First-principles data

## Pb3Sn2S3Te2 [R3m, #160]
r2SCAN results
remark: doubtful: it includes the strain energy of another functional's geometry
formation energy from the elements: -0.5 eV atom⁻¹

## Na2SrSnSe4 [I-42m, #121]
r2SCAN results
formation energy from the elements: -1.3 eV atom⁻¹

## CdHg2Zn2Te5 [R3m, #160]
PBEsol results
formation energy from the elements: -0.3 eV atom⁻¹

## CaTlO3 [Pm-3m]
optB88-vdW results
formation energy from the elements: -1.3 eV atom⁻¹

## Zr3NbSi2 [Cmcm]
PET-OMAD-S (machine-learned potential) results
formation energy from the elements: -0.8 eV atom⁻¹

## YZn3Al2 [Cmmm, #65]
PET-OMat-S (machine-learned potential) results
formation energy from the elements: -0.3 eV atom⁻¹

## Pd3Ni7 [C2/m, #12]
PET-OMat-S (machine-learned potential) results
formation energy from the elements: 0.0 eV atom⁻¹

## CsOsBr6 [R-3m, #166]
PBEsol results
formation energy from the elements: -0.7 eV atom⁻¹

## Pb2Zn3SeTe4 [Immm, #71]
r2SCAN results
formation energy from the elements: -0.3 eV atom⁻¹

## La6InPb2 [P-62m, #189]
PBEsol results
formation energy from the elements: -0.4 eV atom⁻¹

## BiAsTe [Pnma, #62]
PBEsol results
formation energy from the elements: 0.0 eV atom⁻¹

## CrCo2B4 [Immm, #71]
PET-OMat-S (machine-learned potential) results
formation energy from the elements: -0.4 eV atom⁻¹